Computed values

Task: estimate the DFT (r2SCAN) result for the (21-1) surface of Y7ScO12 [C2/c].
Answer: surface energy 1.04 J/m2

Q: What does DFT (r2SCAN) give for Ca6Hf13N19 [R-3]?
A: The density is 10.05 g/cm³, the energy above competing phases is 66 meV/atom, the cohesive energy is 6.70 eV/atom and the states at Fermi level is 0.19 per eV per atom.

Task: estimate the DFT (r2SCAN) result for the (111) surface of CrB-type ZrSi (remark: on (111), C next to Zr, H to Si and Zr).
Answer: barrier to splitting gaseous CH4 in r2SCAN 0.95 eV, transition-state energy for splitting CH4 in r2SCAN 0.95 eV and energy of CH4's fragments side by side in r2SCAN 0.45 eV

Task: estimate the DFT (r2SCAN) result for the (113) surface of Y2RuIr [P4/mmm].
Answer: surface energy 1.80 J/m2

Task: estimate the DFT (r2SCAN) result for the (112) surface of Zr3SiO8 [I-42m].
Answer: surface energy 1.54 J/m2

Q: What does DFT (r2SCAN) give for the (110) surface of ZrCrSi [P4/nmm]?
A: The work function is 4.06 eV.

Task: estimate the DFT (PBEsol) result for UMg15Hf15VB64 [P6/mmm].
Answer: formation energy -0.56 eV/atom

Q: What does DFT (r2SCAN) give for Zr6IrGa2 [P-62m]?
A: The shear modulus is 54 GPa and the Young's modulus is 140 GPa.

Task: estimate the DFT (r2SCAN) result for Ta9Zn2 [P-1].
Answer: volume 17.4 Å³/atom

Task: estimate the DFT (r2SCAN) result for ThMn2Pt3Sb3 [Imm2].
Answer: largest atomic moment 4.29 μB, magnetisation 0.52 T, size of the spin polarisation at Fermi level 82 % and lead of parallel spins over the best other order 43 meV per magnetic atom

Q: What does DFT (r2SCAN) give for the (210) surface of ordered K0.5Li0.5Ba0.5Ca0.5H3 [F-43m]?
A: The surface energy is 0.40 J/m2.

Q: What does r2SCAN+rVV10 give for LiZn8GaSe2S8 [Pm] (NM calculation)?
A: The density is 4.21 g/cm³ and the cohesive energy is 3.35 eV/atom.

Task: estimate the G0W0@r2SCAN result for Li4BiTa2SbO12 [Pc].
Answer: calculated band gap by G0W0 3.08 eV

Task: estimate the r2SCAN+rVV10 result for B2SO6 [P21/c].
Answer: calculated band gap 7.40 eV

Task: estimate the DFT (r2SCAN) result for NaPd2PtSi2 [Imm2].
Answer: volume 16.3 Å³/atom

Task: estimate the DFT (r2SCAN) result for CuOsO4 [P2/c].
Answer: volume 10.5 Å³/atom